Simulation summary

Within r²SCAN+rVV10, InNbS2 (indium niobium sulfide) [P-6m2] is found to have a magnetic moment of 0.0 μB per atom.
Within r²SCAN, MoBe4Cd3Sn8P16 [I-4] is found to have a bulk modulus K of 73 GPa.
NbGe2 [P6222] was studied in the RPA on formation and cohesion (on r²SCAN's orbitals), where its RPA energy of formation ΔEf equals -0.36 eV/atom and its cohesive energy in the random-phase approximation equals 5.26 eV/atom. In the lab, it shows a formation enthalpy of -20.8 kcal/mol (298 K).
Rb2SnSb2Se6 [P-3] was studied in G₀W₀@r²SCAN (with r²SCAN's spin-orbit coupling added), where its smallest direct bandgap in single-shot GW (G₀W₀) with spin–orbit effects equals 1.80 eV and its lowest direct bandgap relative to the fundamental bandgap (one-shot GW with spin-orbit interaction) equals 0.34 eV.
CoCr4Sn3(PO4)8 [Cm] was studied in r²SCAN+U, where its ρ equals 4.08 g/cm³, its signed distance to the hull of all other phases (positive above) equals 78 meV/atom and its DOS at the Fermi level equals 0.17 per eV per atom.
Within r²SCAN, MgCdZn2O4 (magnesium cadmium zinc oxide) [I-42m] (remark: no self-trapped carrier was found) is found to have a hole self-trapping energy of 0.00 eV.
an ordered GeTe0.25Se0.75(310) slab [Pmn21] was studied in r²SCAN+rVV10, where its surface energy per unit area equals 0.3 J/m^2.
Sr15MgGe16O48 [Cm] was studied in r²SCANh, where its computed energy gap equals 2.2 eV.
Within r²SCAN+rVV10, cubic barium dichloride [Fm-3m] is found to have a magnetic moment of 0.0 μB per atom.
The (10-12) facet of Ni2ZrGe (nickel zirconium germanide) [P63/mmc] was studied in r²SCAN, where its non-dissociative H2O adsorption energy with the r2SCAN functional equals -1.14 eV.
intermetallic La2In [P63/mmc] (no spin) was studied in r²SCAN, where its cell volume per atom equals 33 Å³/atom.
Hf2Zr3N4 [P-3m1] was studied in r²SCAN+rVV10, where its cell volume per atom equals 13 Å³/atom.